DFT results

Calculations on AgAl3 (P2/c) with HISS (remark: doubtful: the k-mesh, or the interpolation on it, may be too coarse) yield a density of states within about 0.2 eV of the Fermi level of 0.331 states/eV per atom.

Calculations on VRh2Ir (P4/mmm) with HSEsol yield a density of states within about 0.2 eV of the Fermi level of 0.360 states/eV per atom and a mean Fermi velocity of 6.561 10⁵ m/s.

Calculations on IrPt2 (P-3m1) with HSE yield a density of states within about 0.2 eV of the Fermi level of 1.049 states/eV per atom and a mean Fermi velocity of 5.299 10⁵ m/s.

With r²SCAN+rVV10+SOC, we obtain for TaNbP2 (Pmm2) (-0.75% biaxial strain in the (010) plane) a density of states within about 0.2 eV of the Fermi level of 0.089 states/eV per atom, an energy relative to the unstrained cell of 1.951 meV/atom and a mean in-plane stress, positive in tension of -2.655 GPa.

With HSE, we obtain for Zr2SbS (R3m) (at the lattice parameters of Ti2SbS) a density of states within about 0.2 eV of the Fermi level of 0.405 states/eV per atom and a mean Fermi velocity of 6.711 10⁵ m/s.

With vdW-DF3-opt2, we obtain for Sc2RuNi (P4/mmm) (at 20 GPa) (remark: doubtful) a density of states within about 0.2 eV of the Fermi level of 0.398 states/eV per atom and a mean Fermi velocity of 4.055 10⁵ m/s.

With HSE, we obtain for AlGa (P-6m2) a density of states within about 0.2 eV of the Fermi level of 0.366 states/eV per atom.

Calculations on Hf2SnN MAX phase (P63/mmc) with LDA (VWN) yield a density of states within about 0.2 eV of the Fermi level of 0.390 states/eV per atom.

Calculations on EuIrCuZn (R3m) with r²SCAN yield a density of states within about 0.2 eV of the Fermi level of 1.479 states/eV per atom, a mean Fermi velocity of 1.451 10⁵ m/s, a spin polarisation near the Fermi level of 74.48 %, a shear modulus (Hill average) of 32.15 GPa, a Young's modulus (Hill average) of 83.90 GPa and an elastic constant C11 of 165.9 GPa.

Calculations on Pd4S (P-421c) with r²SCAN+SOC yield a density of states within about 0.2 eV of the Fermi level of 0.506 states/eV per atom.

Calculations on MgHfPtZn (F-43m) (at 5 gigapascals) with r²SCAN yield a density of states within about 0.2 eV of the Fermi level of 0.408 states/eV per atom and a mean Fermi velocity of 4.473 10⁵ m/s.

Calculations on SnPbGe2 (Pmc21) with OFR2 yield a density of states within about 0.2 eV of the Fermi level of 0.075 states/eV per atom.

With r²SCAN, we obtain for Zr2PdAuCu2In2 (P-4m2) (at the lattice parameters of Zr2PdNiCu2In2) a density of states within about 0.2 eV of the Fermi level of 0.197 states/eV per atom.

With r²SCAN, we obtain for Ag2PdSn (Amm2) (on the lattice of Ag2InSn) a density of states within about 0.2 eV of the Fermi level of 0.325 states/eV per atom and a mean Fermi velocity of 6.326 10⁵ m/s.

Calculations on Ga2Al2N3As (P3m1) (+3% biaxial strain in the (0001) plane) with LAK yield a density of states within about 0.2 eV of the Fermi level of 0.068 states/eV per atom.

With r²SCAN+D3(BJ), we obtain for Zr3Ti3Te4 (Amm2) (uniaxially strained by +2% along [100]) (remark: doubtful) a density of states within about 0.2 eV of the Fermi level of 0.469 states/eV per atom.